Computed values

With PW6B95-D3(BJ)//ωB97X-D3(BJ), we obtain for the homogeneous gas reaction MoO2I2 + SiCl3 → MoO2I + SiCl3I (abstraction route) (remark: the same calculation in ωB97M-V missed its lab check on activation energies; part of the path wasn't followed, so the barrier may be higher) a transition-state enthalpy at 298 K (relative to the separated reactants, doublet path) of -13.0 kJ/mol.

Calculations on the gas-phase silylation reaction Rh(CH2CHCH2)(CO)2 + SiH4 → Rh(SiH3)(CO)2 + CH3CHCH2 with PBE0-D3(BJ)//ωB97X-D3(BJ) (remark: not checked against measurements) yield a singlet TS enthalpy at 298 K with respect to the isolated reactants (step 1 of 2) of 19.2 kJ/mol.

With PW6B95-D3(BJ)//ωB97X-D3(BJ), we obtain for the gas-phase oxidative addition Ru(Me-amd)2(CO) + HCl → RuH(Me-amd)2Cl(CO) (Me-amd: N,N'-dimethylacetamidinate) (remark: the same calculation in ωB97M-V missed its lab check on activation energies; part of the path wasn't followed, so the barrier may be higher; one step's saddle wasn't found in DFT) a singlet TS enthalpy at 298 K with respect to the isolated reactants (step 1 of 2) of -15.8 kJ/mol.

With PBE0-D3(BJ)//ωB97X-D3(BJ), we obtain for the gas-phase ligand exchange Cu(Me-amd) + Al(CH3)3 → Cu(CH3) + Al(Me-amd)(CH3)2 (Me-amd: N,N'-dimethylacetamidinate) (remark: not checked against measurements) a singlet TS enthalpy at 298 K with respect to the isolated reactants (step 2 of 2) of -211.4 kJ/mol.

With PW6B95-D3(BJ)//ωB97X-D3(BJ), we obtain for IrF6 + HI → IrF5I + HF (gas-phase protonolysis) (remark: the same calculation in ωB97M-V missed its lab check on activation energies; strong spin-orbit coupling is left out) a transition-state enthalpy at 298 K (relative to the separated reactants, quartet path, step 2 of 2) of -2.3 kJ/mol.

With PBE0-D3(BJ)//ωB97X-D3(BJ) (ωB97X-V for some structures), we obtain for the homogeneous gas reaction in which WOCl4 and AlH3 swap ligands to yield WH(O)Cl3 and AlH2Cl (remark: not checked against measurements) a singlet TS enthalpy at 298 K with respect to the isolated reactants (step 2 of 2) of -81.2 kJ/mol.

With PBE0-D3(BJ)//ωB97X-D3(BJ), we obtain for the gas-phase ligand exchange IrF6 + Zn(C2H5)2 → Ir(C2H5)F5 + Zn(C2H5)F (remark: not checked against measurements; one step's saddle wasn't found in DFT; strong spin-orbit coupling is left out) a transition-state enthalpy at 298 K (relative to the separated reactants, quartet path, step 2 of 2) of -103.4 kJ/mol.

With PW6B95-D3(BJ)//ωB97X-D3(BJ), we obtain for the gas-phase protolysis NbCl5 + N2H4 → Nb(NH2NH)Cl4 + HCl (remark: the same calculation in ωB97M-V missed its lab check on activation energies) a singlet TS enthalpy at 298 K with respect to the isolated reactants (step 2 of 2) of -22.8 kJ/mol.

Calculations on the gas-phase ligand exchange Cu(Me-amd) + BH3 → CuH + BH2N(C(CH3)(NCH3))(CH3) (Me-amd: N,N'-dimethylacetamidinate) with PW6B95-D3(BJ)//ωB97X-D3(BJ) (remark: not checked against measurements) yield a singlet TS enthalpy at 298 K with respect to the isolated reactants (step 2 of 2) of -227.1 kJ/mol.

With CCSD(T)//ωB97X-D3(BJ), we obtain for the gas-phase ligand exchange MoF6 + BCl3 → MoClF5 + BCl2F (remark: not checked against measurements; its basis overbinds saddles with such heavy atoms, so the barrier is probably too low) a singlet TS enthalpy at 298 K with respect to the isolated reactants (step 1 of 2) of 67.7 kJ/mol.

With PW6B95-D3(BJ)//ωB97X-D3(BJ), we obtain for the gas-phase silylation reaction Pt(CH2CHCH2)2 + Si2H6 → Pt(CH2CHCH2)(SiH3) + SiH3CH2CHCH2 (remark: not checked against measurements) a singlet TS enthalpy at 298 K with respect to the isolated reactants (step 1 of 2) of 37.4 kJ/mol.

Calculations on the gas-phase silylation RhCl(CO)2 + SiH2Cl2 → Rh(SiHCl2)(CO)2 + HCl with r²SCAN-D4//ωB97X-D3(BJ) (remark: not checked against measurements; a lower saddle may exist) yield a singlet TS enthalpy at 298 K with respect to the isolated reactants (step 1 of 2) of -41.5 kJ/mol.

With PBE0-D3(BJ)//ωB97X-D3(BJ), we obtain for the gas-phase ligand exchange SiBr4 + AlH3 → SiHBr3 + AlH2Br (remark: not checked against measurements) a singlet TS enthalpy at 298 K with respect to the isolated reactants (step 1 of 2) of -9.4 kJ/mol.

Calculations on the homogeneous gas reaction in which TiF4 and AlH3 swap ligands to yield TiHF3 and AlH2F with PBE0-D3(BJ)//ωB97X-D3(BJ) (remark: not checked against measurements) yield a singlet TS enthalpy at 298 K with respect to the isolated reactants (step 2 of 2) of -65.5 kJ/mol.

Calculations on the gas-phase ligand exchange Ru(dmpd)2 + AlH3 → RuH(dmpd) + AlH2(dmpd) (dmpd: 2,4-dimethylpentadienyl) with PBE0-D3(BJ)//ωB97X-D3(BJ) (remark: not checked against measurements; one step's saddle wasn't found in DFT) yield a singlet TS enthalpy at 298 K with respect to the isolated reactants (step 1 of 2) of 15.8 kJ/mol.

With PW6B95-D3(BJ)//ωB97X-D3(BJ), we obtain for vapor-phase GeH2 insertion into a bond of GeH4 producing GeH3GeH3 (remark: the same calculation in ωB97M-V missed its lab check on activation energies; part of the path wasn't followed, so the barrier may be higher) an activation enthalpy ΔH‡ at 298 K relative to separated reactants (singlet pathway) of -39.9 kJ/mol.